DFT results

* Zn2Mg3O5 (C2/m): DFT (r2SCAN) E_f -2.40 eV atom⁻¹